DFT results

According to r2SCAN+rVV10, the reaction Al(en)* + 3 F* → Al vacancy + AlF3(en)(g) (en = ethylenediamine) at a top Al atom (originally bonded to 3 F and 3 O) on α-Al2O3(0001) slab with a fluorinated surface holding 10.2 F per nm² (rebuilt surface, 1.37 nm² simulation cell) (remark: not checked against measurements; a state may be metastable; the surface has many rebuilt forms, and lower ones may exist) has an E_des of the etch product of 6.00 eV. At the r2SCAN+rVV10 level, the reaction Al(OH)3* → Al vacancy + Al(OH)3(g) at a top Al atom (originally bonded to 5 F) on fivefold-coordinated site on the α-AlF3 (01-12) surface (1.92 nm^2 surface supercell) (remark: not checked against measurements) shows an E_des of the etch product of 6.38 eV.